formula  space group  system  theory  remark  result
TiN(001)/a-HfO₂/TiN(001) stack  -  added O atom (bonded to 2 Hf at 1.95 to 2.03 Å and 1 Ti at 2.01 Å; 1.9 Å into the amorphous HfO2 from the electrode's outer plane) at interstitial O (1.9 Å into the amorphous HfO2 from the electrode's outer plane) in a stack  r²SCAN  one small model of the interface; the stack has a lower, rebuilt form; includes a wider rearrangement of the stack; atoms move off their sites  ground-state net Bader charge on the oxygen atom -1.30 e; screening charge (electrons gained) on the core-hole atom in bands within roughly 1 eV of EF -0.01
pristine Cu(111)  -  O atom (bonded to C and Si) of intact adsorbed SiMe(OMe)3, 1.14 nm⁻² coverage  r2SCAN on r2SCAN+rVV10 geometries  -  net Bader charge of the oxygen atom in the ground state -1.38 e
hydroxylated (1̄11) surface of monoclinic HfO₂ (2.3 terminal OH/nm², 2.3 bridging OH/nm², 2.3 H₂O/nm²)  -  surface O atom (bonded to 3 Hf, and to Sn of the adsorbate; 1.6 Å below the adsorbate-free surface's top heavy atom) beside the adsorbed product of the step O-H* + Sn(NMe2)4 → O-Sn(NMe2)3* + HNMe2, 0.76 nm⁻² coverage  r2SCAN on r2SCAN+rVV10 geometries  the product may have lower forms  net Bader charge of the oxygen atom in the ground state -1.33 e; final-state Bader charge of O, including the core-hole charge -0.82 e
pristine (0001) facet of hexagonal-phase La₂O₃  -  O atom (bonded to C, and to La of the surface; one of 3 alike) of intact adsorbed Mo(CO)6, 0.83 nm⁻² coverage  r2SCAN on r2SCAN+rVV10 geometries  a bond of the surface opens  net Bader charge of the oxygen atom in the ground state -1.19 e; full span of initial-state O 1s XPS shifts within the set of like atoms (highest − lowest) 0.29 eV
pristine W(110)  -  O atom (bonded to C, and to 2 W of the surface; one of 2 alike) of intact adsorbed W(CO)6, 0.88 nm⁻² coverage  r2SCAN on r2SCAN+rVV10 geometries  partly dissociated, with a bond stretched by over 18%; at best metastable, as a reacted form is lower  net Bader charge of the oxygen atom in the ground state -1.13 e; final-state Bader charge of O, including the core-hole charge -0.75 e; extra electrons in the adsorbate's Bader volumes with the core hole relative to the ground state (overestimate of charge transfer) 0.81
amorphous SiO2 with 2.1 OSiMe3 and 2.1 OH per nm²  -  surface O atom (bonded to Si, and to Hf of the adsorbate; 3.2 Å below the adsorbate-free surface's top heavy atom) beside reacted Hf(OMe)4 (turned into C4H13HfO4 (with H from the slab, on O)), coverage 0.69 per nm²  r2SCAN on r2SCAN+rVV10 geometries  one small patch, and a learned potential made the glass; the surface is metastable, as it has a lower form; other products may be lower  net Bader charge of the oxygen atom in the ground state -1.52 e; final-state Bader charge of O, including the core-hole charge -0.86 e
rutile germanium dioxide  P4₂/mnm  Sb on the Ge site next to As on the Ge site, charge 0, atom: O with 1 Ge at 1.83 Å, 1 Sb at 1.91 Å and 1 As at 2.14 Å, 1.9 Å from the defect  r²SCAN  -  net Bader charge on O in the ground state -1.26 e; defect-induced change in the Bader charge on oxygen 0.03 e
zinc oxide (ZnO)  -  Al on the Zn site next to Ag on the Zn site, in the q = 0 charge state  r²SCAN  -  O Bader charge (one atom, 1.2 Å from the defect center) -1.43 e; O Bader charge (one atom, 2.4 Å from the defect center) -1.44 e; O Bader charge (one atom, 2.5 Å from the defect center) -1.44 e; Zn Bader charge (one atom, 2.8 Å from the defect center) 1.27 e; O Bader charge averaged over 2 atoms located 2.8 Å from the center of the defect -1.24 e; O Bader charge (one atom, 3.3 Å from the defect center) -1.43 e
bare monoclinic-phase ZrO₂ (1̄11) substrate  -  surface O atom (bonded to 2 Zr, and to Ta of the adsorbate; 0.1 Å above the adsorbate-free surface's top heavy atom) beside intact adsorbed Ta(NMe2)5, 0.75 nm⁻² coverage  r2SCAN on r2SCAN+rVV10 geometries  partly dissociated, with a bond stretched by over 18%  net Bader charge of the oxygen atom in the ground state -1.28 e; final-state Bader charge of O, including the core-hole charge -0.80 e
bare C54-TiSi2(001)  -  O atom (bonded to C, and to Si and Ti of the surface) of intact adsorbed HCHO, coverage 0.64 per nm²  r2SCAN on r2SCAN+rVV10 geometries  the thin slab distorts; the surface is metastable, as it has a lower form  net Bader charge of the oxygen atom in the ground state -1.35 e; final-state Bader charge of O, including the core-hole charge -0.83 e; extra electrons in the adsorbate's Bader volumes with the core hole relative to the ground state (overestimate of charge transfer) 0.45
bare θ-TaN(0001), ending in Ta  -  O atom (in C6MoO6; bonded to C, and to 2 Ta of the surface; one of 2 alike) of reacted Mo(CO)6 (split into C5MoO5 (on Ta) and CO (on Ta)), coverage 1.12 per nm²  r2SCAN on r2SCAN+rVV10 geometries  the surface is metastable, as it has a lower form; other products may be lower  net Bader charge of the oxygen atom in the ground state -1.20 e; final-state Bader charge of O, including the core-hole charge -0.79 e; extra electrons in the adsorbate's Bader volumes with the core hole relative to the ground state (overestimate of charge transfer) 0.87; full span of initial-state O 1s XPS shifts within the set of like atoms (highest − lowest) 0.22 eV
amorphous HfO₂ film with W(110) top and bottom electrodes and 6.2 × 10¹⁴ cm⁻² of extra oxygen  -  O atom (bonded to 3 W at 2.06 to 2.35 Å and 1 Hf at 2.06 Å; 2.6 Å from the defect's centre; 1.4 Å outside the electrode's outer plane) at interstitial O (1.3 Å outside the electrode's outer plane) in a stack  r²SCAN  one small model of the interface; the stack has a lower, rebuilt form; includes a wider rearrangement of the stack  ground-state net Bader charge on the oxygen atom -1.26 e
additional O atom in a-Ni₅₀Ta₅₀  -  in one cell, at the highest saddle of the easiest endless path, with nearby atoms Ni 1.94, Ta 1.98, Ta 2.00 Å away  r²SCAN  a learned potential made the glass  AIM charge of O -1.23 e; estimated oxygen partial volume v_O 7.2 Å^3; maximum atomic displacement in the host (occurring for Ta) 0.43 angstrom
alpha-alumina  -  missing O atom next to La on the Al site, charge +2, atom: O with 5 Al at 1.90 to 2.21 Å, 2.0 Å from the defect  r²SCAN  -  net Bader charge on O in the ground state -1.70 e; defect-induced change in the Bader charge on oxygen -0.03 e
cubic Y2O3  Ia-3  Zr on Y's site next to interstitial O, charge +1, on the Y site with 6 O at 2.25 to 2.33 Å  r²SCAN  -  O Bader charge (one atom, 1.1 Å from the defect center) -0.74 e; O Bader charge (one atom, 1.5 Å from the defect center) -0.77 e; O Bader charge (one atom, 2.2 Å from the defect center) -1.43 e; O Bader charge averaged over 2 atoms located 2.3 Å from the center of the defect -1.44 e; Y Bader charge (one atom, 2.9 Å from the defect center) 2.22 e; O Bader charge (one atom, 2.9 Å from the defect center) -1.43 e
HZO (HfZrO₄)  Pc  Ti on the Hf site next to La on the Hf site, ferroelectric orthorhombic phase with alternating (001) planes of Hf and Zr, q = -1  r²SCAN  -  O Bader charge (one atom, 4.2 Å from the defect center) -1.33 e; O Bader charge (one atom, 4.3 Å from the defect center) -1.33 e
a-Ta₂O₅ (4.7 OH/nm²)  -  surface O atom (bonded to H and Ta, and to Al of the adsorbate; 0.8 Å below the adsorbate-free surface's top heavy atom) beside the adsorbed product of the step O-H* + O-AlMeCl* → (O)2AlCl* + CH4 (earlier: AlMe2Cl monomer binds at O-H and loses Me as CH4), 0.79 nm⁻² coverage  r2SCAN on r2SCAN+rVV10 geometries  one small patch, and a learned potential made the glass; the surface is metastable, as it has a lower form; the product may have lower forms  net Bader charge of the oxygen atom in the ground state -1.40 e; final-state Bader charge of O, including the core-hole charge -0.90 e
clean β-Si₃N₄(0001) slab  -  O atom (in OH; bonded to H, and to Si of the surface; donating an H bond to N; one of 2 alike) of reacted H2O2 (split into 2 × OH (on Si)), 0.67 nm⁻² coverage  r2SCAN on r2SCAN+rVV10 geometries  the surface is metastable, as it has a lower form; other products may be lower  net Bader charge of the oxygen atom in the ground state -1.50 e; final-state Bader charge of O, including the core-hole charge -0.89 e; extra electrons in the adsorbate's Bader volumes with the core hole relative to the ground state (overestimate of charge transfer) 0.27
antiferrodistortive strontium titanate  -  Ta on the Ti site, in the q = +1 charge state  r²SCAN  -  O Bader charge averaged over 6 atoms located 2.0 Å from the center of the defect -1.32 e; Sr Bader charge averaged over 8 atoms located 3.4 Å from the center of the defect 1.63 e; Ti Bader charge (one atom, 3.9 Å from the defect center) 2.30 e; O Bader charge averaged over 2 atoms located 4.3 Å from the center of the defect -1.30 e
W(001)/o-Hf₀.₅Zr₀.₅O₂/W(001) capacitor  -  O atom (bonded to 2 Hf at 2.09 to 2.10 Å and 2 Zr at 2.16 to 2.49 Å; 2.4 Å from the defect's centre; 3.5 Å into the orthorhombic Hf0.5Zr0.5O2 from the electrode's outer plane that the polarization points towards) at an O vacancy (4.1 Å into the orthorhombic Hf0.5Zr0.5O2 from the electrode's outer plane that the polarization points towards) in a stack  r²SCAN  one small model of the interface  ground-state net Bader charge on the oxygen atom -1.39 e; screening charge (electrons gained) on the core-hole atom in bands within roughly 1 eV of EF 0.00
a-InGaZnO₄ (6.9 OH/nm²)  -  surface O atom (bonded to Ga, Zn and In, and to Hf of the adsorbate; 1.9 Å below the adsorbate-free surface's top heavy atom) beside the adsorbed product of the step O-HfCl3* + H2O → O-HfCl2(OH)* + HCl (earlier: HfCl4 binds at O-H and loses Cl as HCl), 0.86 nm⁻² coverage  r2SCAN on r2SCAN+rVV10 geometries  one small patch, and a learned potential made the glass; the surface is metastable, as it has a lower form; the product may have lower forms  net Bader charge of the oxygen atom in the ground state -1.31 e; final-state Bader charge of O, including the core-hole charge -0.82 e
cubic scandium oxide  -  missing O atom next to Al on the Sc site, Sc site (6 × O, 2.08–2.16 Å), q = +2  r²SCAN  -  O Bader charge (one atom, 4.7 Å from the defect center) -1.35 e; O Bader charge (one atom, 5.1 Å from the defect center) -1.35 e
clean GaAs(110)  -  O atom (bonded to H and C, and to Ga of the surface) of intact adsorbed iPrOH, 0.74 nm⁻² coverage  r2SCAN on r2SCAN+rVV10 geometries  -  net Bader charge of the oxygen atom in the ground state -1.22 e; final-state Bader charge of O, including the core-hole charge -0.78 e; extra electrons in the adsorbate's Bader volumes with the core hole relative to the ground state (overestimate of charge transfer) 0.25
beta-Ga2O3  C2/m  Be on Ga's site next to Zr on Ga's site, charge 0, on the Ga site with 4 O at 1.84 to 1.87 Å and the Ga site with 6 O at 1.94 to 2.08 Å  r²SCAN  -  O Bader charge (one atom, 1.0 Å from the defect center) -1.37 e; O Bader charge (one atom, 1.9 Å from the defect center) -1.40 e; O Bader charge averaged over 2 atoms located 2.5 Å from the center of the defect -1.31 e; Ga Bader charge (one atom, 2.7 Å from the defect center) 1.90 e; Ga Bader charge (one atom, 2.8 Å from the defect center) 1.99 e; O Bader charge (one atom, 2.8 Å from the defect center) -1.40 e
pristine Al(111)  -  O atom (in CO; bonded to C; O-C 1.14 Å) of the adsorbed product of the step Co(C5H5)(CO)* → Co(C5H5)* + CO* (earlier: CoCp(CO)2 dissociates at its bond to CO), 0.91 nm⁻² coverage  r2SCAN on r2SCAN+rVV10 geometries  the product may have lower forms  net Bader charge of the oxygen atom in the ground state -1.11 e; final-state Bader charge of O, including the core-hole charge -0.73 e; extra electrons in the adsorbate's Bader volumes with the core hole relative to the ground state (overestimate of charge transfer) 1.13
TiN(111) with a mixed O/OH termination (O:OH = 2:1) filling all sites of the next N layer  -  surface O atom (bonded to 3 Ti, and to Al of the adsorbate; level with the adsorbate-free surface's top heavy atom; one of 2 alike) beside the adsorbed product of the step O-H* + AlMe3 → O-AlMe2* + CH4, 1.08 nm⁻² coverage  r2SCAN on r2SCAN+rVV10 geometries  an idealized termination; the product may have lower forms  net Bader charge of the oxygen atom in the ground state -1.42 e; final-state Bader charge of O, including the core-hole charge -0.90 e
indium phosphide (InP)  -  O on the P site next to Cd on the In site, charge 0, atom: O with 3 In at 2.24 Å and 1 Cd at 2.69 Å, part of the defect  r²SCAN  HSE06 may give another structure  net Bader charge on O in the ground state -1.13 e
rhombohedral lanthanum aluminate  -  missing O atom next to Mg on the Al site, charge +1, atom: O with 1 Al at 1.83 Å, 1 Mg at 1.90 Å and 4 La at 2.51 to 2.86 Å, 1.9 Å from the defect  r²SCAN  -  net Bader charge on O in the ground state -1.52 e; defect-induced change in the Bader charge on oxygen 0.03 e
pristine Ir(111)  -  O atom (in CO; bonded to C) of reacted Co(CO)3(NO) (split into C2CoNO3 (on Ir) and CO (on Ir)), 0.98 nm⁻² coverage  r2SCAN on r2SCAN+rVV10 geometries  other products may be lower  net Bader charge of the oxygen atom in the ground state -1.11 e; final-state Bader charge of O, including the core-hole charge -0.69 e; extra electrons in the adsorbate's Bader volumes with the core hole relative to the ground state (overestimate of charge transfer) 0.96
hafnon (hafnium silicate)  -  La on the Hf site next to B on the Si site, charge 0, atom: O with 1 Si at 1.61 Å, 1 Hf at 2.16 Å and 1 La at 2.30 Å, 2.3 Å from the defect  r²SCAN  -  net Bader charge on O in the ground state -1.49 e; defect-induced change in the Bader charge on oxygen -0.01 e
magnesium oxide (MgO)  -  Sc on the Mg site next to B on the Mg site, in the q = +2 charge state  r²SCAN  -  O Bader charge averaged over 2 atoms located 3.7 Å from the center of the defect -1.61 e; Mg Bader charge (one atom, 4.2 Å from the defect center) 1.66 e; O Bader charge (one atom, 4.4 Å from the defect center) -1.66 e
p(2×2)-O/Pt(111) (0.25 ML, fcc hollow)  -  O atom (in C2H3O; bonded to C, and to Pt of the surface) of reacted acetic acid (split into C2H3O (on O and Pt) and OH (on Pt)), 0.94 nm⁻² coverage  r2SCAN on r2SCAN+rVV10 geometries  other products may be lower  net Bader charge of the oxygen atom in the ground state -1.09 e; final-state Bader charge of O, including the core-hole charge -0.70 e; extra electrons in the adsorbate's Bader volumes with the core hole relative to the ground state (overestimate of charge transfer) 0.61